With r²SCAN, we obtain for a Sr-for-K substitution in In2KClBr2 [I4/mmm] (1 in 5) a reflectivity at 589 nm of 14.26 %, a refractive index at 589 nm of 2.211, an imaginary part of the refractive index at 589 nm of 0.070, a refractive index at 193 nm of 1.553 and an imaginary part of the refractive index at 193 nm of 1.176.
Calculations on hafnium palladium copper silicide (HfPdCuSi2) [I-4m2] with LDA (remark: doubtful: it includes the strain energy of another functional's geometry) yield an E_form of -0.6 eV atom⁻¹.
Calculations on a Bi-for-Pb substitution (next to 5 S and 1 Se) in SnPb7S6Se2 [P-1] (1 in 14) with HSE06 (remark: doubtful: it includes the strain energy of another functional's geometry) yield a substitution energy of 1.2 eV.
With r2SCAN+D3(BJ)-ATM, we obtain for In substituting for Sr in Sr3ScRhO6 [R-3c] (1 in 12) (remark: doubtful: it includes the strain energy of another functional's geometry) a substitution energy of 5.2 eV.
With MACE-MPA-0 (machine-learned potential), we obtain for Co2FeAlMn4C8 [C2] a modulus of rigidity (Hill average) of 18.88 GPa, an E_VRH of 54.45 GPa, a frequency of the highest optical mode at Γ in the computed cell of 482.2 1/cm, a ΔH_mix relative to Mn2FeCoC4 (I-4) and Mn2AlCoC4 (I-4) of 3.878 meV/atom, a Poisson's ratio (Voigt–Reuss–Hill average) of 0.442 and a polycrystalline longitudinal sound velocity of 5.715 km s⁻¹.
Calculations on a (0001)-oriented slab of Mg-Cu-Al compound Mg2CuAl (about 13 Å thick (on the ordered crystal's own axes)) with HSE06 (remark: doubtful) yield a workfunction of 2.8 eV.
Calculations on the V-Mn-Ru-Co compound VMnRuCo [F-43m] with GGA-PBEsol yield a bulk modulus B0 of 232 GPa.
With GGA-PBEsol, we obtain for V3S4 [C2/m] (remark: not the ground state) an E_form of -1.1 eV atom⁻¹.
Calculations on the Zr-Ir-Pt-Ag compound Zr4IrPt7Ag4 [C2/m] (close pair) with r2SCAN+SOC (remark: doubtful: it includes the strain energy of another functional's geometry) yield a binding energy Eb of the defect pair (negative for attraction) of 0.003 eV.
With HSE06, we obtain for the (11-20) surface plane of cesium thallium telluride (CsTlTe) [P3m1] (7.5 Å film) an avg. NN distance rNN of 3.315 Å, a separation of the film's two opposite outermost atomic planes of 5.811 Å and a minimum distance between any two atoms of 3.032 Å.
With GGA-PBEsol, we obtain for iridium phosphide (IrP2) [P2_1/c] an E_form of -0.8 eV atom⁻¹.
Calculations on In5P2AsSb2 [Imm2] with GGA-PBEsol yield a bulk modulus B0 of 53 GPa.
With GGA-PBEsol, we obtain for a Zn-for-Al substitution in Ta-Fe-Al compound TaFe2Al [P4/mmm] (1 in 8) a substitution energy of 1.2 eV.
Calculations on a Ta-for-Hf substitution in hafnium zirconium titanium nitride (HfZrTi2N4) [R-3m] (1 in 4) with rev-vdW-DF2 yield a density of states within about 0.4 eV of the Fermi energy of 0.390 states/eV per atom.
With WC, we obtain for GeSiC [I4_1md] a density of states within about 0.4 eV of the Fermi energy of 0.163 states/eV per atom.
Calculations on the (1 1 0) surface plane of ZnBa3N2O [P4/mmm] (11.5 Å film) with GGA-PBEsol yield a specific surface energy of 0.4 J/m².